DFT results

According to r²SCAN+rVV10, a P-on-Te substitution in zincblende cadmium telluride (space group F$\bar{4}$3m) has a Bader charge on P for defect charge state q = -1 of -0.84 e.
At the DD-RSH-CAM level, a Hf-on-Ge substitution in rutile germania (remark: this charge state isn't settled) shows a shortest Hf–O separation, defect charge +2 of 1.92 angstrom and a distance of the Hf atom from the lattice site, charge +2 of 0.50 angstrom.
At the RPBE//rev-vdW-DF2 level, the fragmentation of surface-bound SiBr$_{3}$CH$_{3}$ into SiBr$_{3}$ and CH$_{3}$ adsorbates on ZrSi$_{2}$(021) (Si as the terminating layer, unit cell edges c < a < b) (remark: only an estimate, as no saddle converged; further bonds break past the saddle) shows an apparent activation energy relative to the gas-phase reactant of 2.09 eV.
At the DFT-HSE06 level, the Be–Zn complex (Be$_{Ga}$–Zn$_{Ga}$) in monoclinic gallium(III) oxide (most favourable atomic arrangement for each defect charge) (remark: not checked against measurements) shows a ΔE$_{f}$ (q = 0) at a hydrostatic volume change ΔV/V$_{0}$ = -1.5% of 11 meV, a ΔE$_{f}$ (q = 0) at a hydrostatic volume change ΔV/V$_{0}$ = +1.5% of -23 meV, a strain-induced shift in formation energy under -2% in-plane biaxial strain on (001), charge state q = 0 of 42 meV, a strain-induced shift in formation energy under +2% in-plane biaxial strain on (001), charge state q = 0 of -128 meV, a formation energy relative to the unstrained crystal at -1% strain under [100] uniaxial stress, defect charge 0 of 22 meV and a formation energy relative to the unstrained crystal at +1% strain under [100] uniaxial stress, defect charge 0 of -32 meV.
At the RPBE on rescaled r²SCAN geometries level, an excess boron atom in a-TiN (no ZPVE, mean of per-cell values) (remark: not checked against measurements; the glass itself settled at a site, which makes this unsure; a most stable site has a host atom moved to another place, and a lower one may have been missed; an unconverged hop may be higher; for H in metallic glasses such barriers are mostly above the measured ones; a learned potential made the glass) shows a diffusion activation energy E$_{D}$ of 2.32 eV.
According to DFT-r2SCAN, interstitial Ag in YAG (Y3Al5O12) (space group Ia-3d) (remark: this charge state isn't settled) has a Bader charge on Ag for defect charge state q = +4 of 1.12 e.
According to HSE06-D3(BJ)//r²SCAN+rVV10, the reaction Ca(OCH3)* + F* + Si(CH3)3(OCH3)(g) → Ca(OCH3)2* + SiF(CH3)3(g) at a top Ca atom (originally bonded to 7 F) on CaF$_{2}$ surface with (111) orientation (cell area 1.52 nm²) (remark: not checked against measurements) has an energy of reaction for ligand uptake of 0.19 eV.
At the DFT-r2SCAN level, one impact of a neutral 5 eV H atom on GaN(0001), with three Cl for every four top Ga atoms (incident along the normal, on a line that passes 1.42 Å from Cl 1.8 Å above the top and 0.16 Å from Ga 0.1 Å below the top, slab at 0 K, at the moment of the greatest force on the projectile) (remark: not checked against measurements; one trajectory, not a mean) shows an E$_{pot}$ relative to the resting slab plus the isolated projectile of 3.86 eV.
According to DFT-r2SCAN, P on Ta's site in amorphous Ta50C25N25 (mean over sites) (remark: not checked against measurements; a learned potential made the glass; some hops differ from the host atom's; only 2 sites gave a value; sites were chosen for an easy hop of the host's atom) has an attractive interaction energy with a neighbouring Ta vacancy (negative if repulsive) of -0.36 eV and an excess activation energy of vacancy-mediated hopping over Ta's own (hop barrier difference less vacancy binding) of 0.18 eV.
According to DFT-r2SCAN, a Mo-on-Al substitution in Ni$_{2}$Al$_{3}$ (space group P$\bar{3}$m1) (lowest of the nonequivalent sites, elemental-reference or zero-vacancy-energy bounds for the rich limits, equilibrium with other compounds disregarded) (remark: not checked against measurements) has a solution energy of Mo under Ni-rich conditions, relative to bulk Mo of 1.37 eV and a solution energy of Mo under Al-rich conditions, relative to bulk Mo of 2.43 eV.
According to transition-state theory on r²SCAN+rVV10, the reaction Zn(C2H5)2(g) → ZnC2H5* + C2H5* (dissociative adsorption) at the two atoms of one dimer (bare As and bare As) on clean GaAs(001)-β2(2×4) (top dimer, 2.55 nm² surface cell) (remark: this method missed its lab check on barriers) has a log10[k(400 °C)/s⁻¹], starting from the adsorbed state of 3.5, a log10[k(550 °C)/s⁻¹], starting from the adsorbed state of 5.3 and a log10[k(700 °C)/s⁻¹], starting from the adsorbed state of 6.5.
According to r²SCAN+rVV10, the reaction In(CH3)3(g) + H* → In(CH3)2* + CH4(g) (exchange with a surface group; the molecule's C atom bonds to the surface group's H atom, and the rest of the molecule stays on the surface) at a surface In atom on H-covered InN(0001) (H on three top atoms in four, 1.30 nm² cell) (remark: not checked against measurements; a carrier lies partly on the slab's underside; other bonds change too; the product isn't quite the equation's) has a reverse barrier height with respect to the products in their adsorbed state of 1.87 eV.
At the DFT-r2SCAN level, Pd diffusion via vacancies in tantalum hemicarbide (space group P$\bar{3}$m1) (on the Ta sublattice, in a pair with one Ta vacancy) shows a μ(Pd) at the transition state of 0 μB, a V$_{rel}$ (saddle point) of -4.5 Å³, a shortest Pd-C interatomic distance at the saddle point of 2.30 angstrom and a shortest Pd-Ta interatomic distance at the saddle point of 2.73 angstrom.
According to r²SCAN+rVV10 on rev-vdW-DF2 geometries, an ordered monolayer of the thiol C12H26S (R-SH → RS* + H*, R = dodecyl, H* on a surface anion) on bare tetragonal SrTiO3(001), TiO2-ended (coverage 3.3 molecules nm⁻², 1 per surface cell) (remark: this kind of calculation missed its lab check; such changes were mostly too negative) has a ΔΦ (vacuum level shift, no band bending) of 0.36 eV.
At the rev-vdW-DF2//r²SCAN+rVV10 level, the ligand transfer F* + Al(NMe2)3 → NMe2* + AlF(NMe2)2, which hands NMe2 to a top Zn atom (originally bonded to 4 F and 1 O) on (10$\bar{1}$0) surface of fluorinated wurtzite-type ZnO, 11.9 F atoms/nm² (cell area 1.34 nm²) (remark: r2SCAN+rVV10 missed its lab check on barriers; a lower path may exist; its electronic state is in doubt; the surface is metastable, as it has a lower form) shows an activation energy from the adsorbed state of 0.86 eV, a transition-state energy vs. reactants at infinite separation of -1.50 eV and an energy barrier of the back reaction from the adsorbed products of 0.99 eV.
According to r²SCAN on r²SCAN+rVV10 geometries, intact adsorbed NH on hydroxylated monoclinic HfO2(-111), with 2.3 terminal OH and 2.3 bridging OH per nm² (coverage 0.76 per nm²) has a ΔE$_{vac}$ relative to the adsorbate-free surface of -0.32 eV.